Calculated properties

Calculations on the H–Mg complex (Hᵢ–Mg_{Si}) in low quartz (silica) (charge -1, C1 symmetry, local vibrational mode: the 3rd highest of 3, mostly of atoms other than the defect's H, in a phonon gap) with RPBE at r²SCAN's lattice (remark: its lab check passed, but had no case like this) yield a harmonic mode frequency ω (72-site supercell, Brillouin zone sampled at one point) of 880 1/cm.
Calculations on the band of the rock of BH2 bonded to two Ge (mixed with the twist of BH2 bonded to two Ge; one mode per cell) at the reacting site after the step B2H6(g) → BH3* + BH3(g) (at the two atoms of one dimer (bare Ge and bare Ge)) on otherwise H-covered Si(001)-2×1, with its top layer of Ge (simulation cell of 2.4 nm²) with DFT-PBEsol (remark: the product may have lower forms) yield a harmonic frequency of 578 1/cm.
With PBEsol at r²SCAN's lattice, we obtain for the Zr–C complex (Zr_{Al}–C_{Al}) in sapphire (alumina) (charge +2, C3 symmetry, local vibrational mode: the highest of 2, 2-fold degenerate) (remark: its lab check passed, but had no case like this) a harmonic vibrational frequency of 1395 1/cm.
Calculations on the band of the scissor of NH2 bonded to two Si (one mode per cell) at the reacting site after the step N-MoF5* + N2H4 → N-MoF4(NHNH2)* + HF (earlier: MoF6 binds at N-H and loses F as HF; one surface proton had also moved) on β-Si3N4(0001) with 6.0 NH2 and 6.0 NH per nm² (1.5 nm² cell) with DFT-PBEsol (remark: such values missed their lab check in r2SCAN+rVV10; the product may have lower forms) yield a harmonic frequency of 1517 1/cm.
Calculations on the band of the bend of CH bonded to two C (mixed with the C-C stretch of CH bonded to two C; skeletal bend at C bonded to two C and N; the 2nd highest in wavenumber of 9 such; one mode per cell) at the reacting site after the step OH* + aniline → NHPh* + H2O on hydroxylated m-HfO₂(1̄11) (2.3 terminal OH and 2.3 μ-OH per nm²) (simulation cell of 1.3 nm²) with DFT-PBEsol (remark: such values missed their lab check in r2SCAN+rVV10; the product may have lower forms) yield a harmonic frequency of 1435 1/cm.
With DFT-PBEsol, we obtain for the band of the Si-H stretch of SiH bonded to Cl and two Ge (one mode per cell) at the reacting site before the step Cl* + H* → HCl(g) (with both atoms from the first of two neighbouring top atoms that aren't dimerised (SiH-Cl and SiH-H); each site atom also has an outer H) on otherwise H-covered Ge(001)-2×1, with its top layer of Si (simulation cell of 2.6 nm²) a harmonic frequency of 2048 1/cm.
Calculations on the band of the antisymmetric deformation of SiH3 bonded to C (the higher in wavenumber of 2 such; one mode per cell) at the reacting site after the step SiH4(g) → SiH3* + H* (at two bonded surface atoms (bare Si and bare C)) on otherwise H-passivated (112̄0) surface of 4H-SiC (simulation cell of 1.1 nm²) with r²SCAN+rVV10 (remark: the product may have lower forms) yield a harmonic frequency of 996 1/cm and a harmonic freq. (deuterated, H → D) of 709 1/cm.
With HSE06 at r²SCAN's lattice, we obtain for a P-for-O substitution (P_{O}) in bixbyite indium oxide (charge +1, C1 symmetry, local vibrational mode: the only one, mainly a stretch of O-P) (remark: its lab check passed, but had no case like this) a harmonic vibrational frequency of 782 1/cm.
Calculations on interstitial H next to interstitial O in zinc-blende SiGe (F-43m) (an ordered alloy, charge +1, C1 symmetry, local vibrational mode: the highest of 5 found about its light atoms, mainly a stretch of O-H) with RPBE at r²SCAN's lattice (remark: further local modes may be missing) yield a harmonic mode frequency ω (64-site supercell, Brillouin zone sampled at one point) of 3285 1/cm.
Calculations on a vacancy of Sn next to interstitial H in rutile SnO2 (P42/mnm) (charge -3, C1 but nearly Cs symmetry, local vibrational mode: the highest of 3 found about its light atoms, mainly a stretch of O-H) with PBEsol at r²SCAN's lattice (remark: further local modes may be missing) yield a harmonic vibrational frequency of 3349 1/cm.